DFT results

Nb5Ta2HfN8 (#1), neutral nitrogen vacancy defect (site 2 of 8), 32-atom supercell by DFT (PBEsol) (remark: doubtful: it relaxed to a cell whose proportions differ from the given one's by over 8%) -> density of states within about 0.4 eV of the Fermi level 0.289 states/eV per atom
SnMoNb6 (#200), neutral niobium-on-molybdenum antisite, 32-atom supercell by hybrid DFT (HSE06) -> density of states within about 0.4 eV of the Fermi level 0.574 states/eV per atom
SnLa4PTe2 (#10) by SOGGA -> density of states within about 0.4 eV of the Fermi level 0.378 states/eV per atom
TiAl2 (Cmmm), Ru substituting for Al (site 1 of 3), 4.17% Ru by DFT (r2SCAN) -> density of states within about 0.4 eV of the Fermi level 0.511 states/eV per atom
Zr5Si3N (#193), molybdenum at the zirconium position (8-fold site), site fraction 1/20 by r2SCAN+D3(BJ) -> density of states within about 0.4 eV of the Fermi level 0.363 states/eV per atom
MoNbBa2O6 (#225) by r2SCAN+rVV10 -> density of states within about 0.4 eV of the Fermi level 0.167 states/eV per atom, spin polarisation near the Fermi level 41.15 %, largest spin moment on one atom 1.681 μB
VNaRb2F6 (#225), neutral interstitial sodium, 30-atom supercell by hybrid DFT (HSE06) -> density of states within about 0.4 eV of the Fermi level 0.134 states/eV per atom, spin polarisation near the Fermi level 100 %, net spin moment of the cell 7 μB, largest spin moment on one atom 2.097 μB
Ag4ScY (#65), neutral silver vacancy defect (next to 5 Ag, 2 Sc and 3 Y), 36-atom supercell by hybrid DFT (HSE06) -> density of states within about 0.4 eV of the Fermi level 0.360 states/eV per atom
ordered Ta1.5Nb1.5WC2 (#156), boron at the carbon position (next to 3 Nb and 3 W), site fraction 1/16 by r2SCAN+SOC -> density of states within about 0.4 eV of the Fermi level 0.349 states/eV per atom
Al5TaTi4 (#123), indium at the aluminum position (site 2 of 3), site fraction 1/20 by DFT (r2SCAN) -> density of states within about 0.4 eV of the Fermi level 0.726 states/eV per atom
Pt3Ag5 (P4/mmm), neutral Pt vacancy (next to 4 Ag and 8 Pt), 32-atom cell by DFT (PBEsol) -> density of states within about 0.4 eV of the Fermi level 0.685 states/eV per atom
V2Pd (Fd-3m), neutral Pd vacancy, 24-atom cell by DFT (PBEsol) -> density of states within about 0.4 eV of the Fermi level 0.983 states/eV per atom
Ni5Si2 (#66) by DFT (LDA) -> density of states within about 0.4 eV of the Fermi level 0.607 states/eV per atom
CsHg (P-1), Zn substituting for Hg (9-fold site), 1 in 16 by DFT (PBEsol) -> density of states within about 0.4 eV of the Fermi level 0.703 states/eV per atom
Pd4Mg3Sb (#166), gallium at the antimony position, site fraction 1/4 by DFT (PBEsol) -> density of states within about 0.4 eV of the Fermi level 0.347 states/eV per atom
Cu5NiIr (#8) by r2SCAN-L -> density of states within about 0.4 eV of the Fermi level 0.689 states/eV per atom
SnAlZr10Sb4 (#5), neutral interstitial antimony, 32-atom supercell by DFT (LDA) -> density of states within about 0.4 eV of the Fermi level 0.705 states/eV per atom
GaIn6 (#12), cadmium at the indium position (next to 2 Ga and 10 In), site fraction 1/24 by HISS -> density of states within about 0.4 eV of the Fermi level 0.329 states/eV per atom
VKCs2Cl6 (#225), manganese at the vanadium position, site fraction 1/4 by DFT (r2SCAN) (remark: doubtful: the average over energy may be far from the value at the Fermi level itself, and can even change the other way) -> density of states within about 0.4 eV of the Fermi level 0.318 states/eV per atom
CrNi5P (P4/mmm) by DFT (r2SCAN) -> density of states within about 0.4 eV of the Fermi level 0.766 states/eV per atom, spin polarisation near the Fermi level 59.34 %, largest spin moment on one atom 2.846 μB
Zr2Hf3CN4 (#139) by hybrid DFT (HSE06) (remark: doubtful) -> density of states within about 0.4 eV of the Fermi level 0.218 states/eV per atom
CoCrV4 (#123) by DFT (PBEsol) -> density of states within about 0.4 eV of the Fermi level 1.048 states/eV per atom
AuNi2Se3 (#164), indium at the gold position, site fraction 1/6 by DFT (r2SCAN) -> density of states within about 0.4 eV of the Fermi level 0.261 states/eV per atom
GaPd14Cr (#123), neutral palladium vacancy defect (site 2 of 5), 32-atom supercell by hybrid DFT (HSE06) -> density of states within about 0.4 eV of the Fermi level 0.581 states/eV per atom, spin polarisation near the Fermi level 44.66 %, largest spin moment on one atom 3.681 μB
PdPt3Y2Ge4 (#21), copper at the platinum position (4-fold site), site fraction 1/9 by DFT (PBEsol) -> density of states within about 0.4 eV of the Fermi level 0.454 states/eV per atom
PtTe2 (P-3m1), Ge substituting for Te, 1 in 18 by hybrid DFT (HSE06) -> density of states within about 0.4 eV of the Fermi level 0.240 states/eV per atom
Ga4Cu7Au3 (#2) by hybrid DFT (HSE06) -> density of states within about 0.4 eV of the Fermi level 0.238 states/eV per atom
Al3Cu2NiZrSc2 (#38), neutral scandium-on-copper antisite, 36-atom supercell by DFT (r2SCAN) -> density of states within about 0.4 eV of the Fermi level 0.648 states/eV per atom
A15 Mo3Ge, zinc at the molybdenum position, site fraction 1/24 by DFT (LDA) -> density of states within about 0.4 eV of the Fermi level 0.540 states/eV per atom
TiW2MoAl12 (Pmm2) by r2SCAN-L -> density of states within about 0.4 eV of the Fermi level 0.395 states/eV per atom
VHf2S4Te2, neutral sulfur vacancy defect (next to 1 Hf and 2 V) in a sheet, 27-atom supercell by DFT (PBEsol) -> density of states within about 0.4 eV of the Fermi level 0.449 states/eV per atom, spin polarisation near the Fermi level 15.14 %, net spin moment of the cell 5.096 μB, largest spin moment on one atom 1.322 μB
AsP3 (#160), neutral phosphorus vacancy defect (site 3 of 3), 64-atom supercell by rVV10 -> density of states within about 0.4 eV of the Fermi level 0.162 states/eV per atom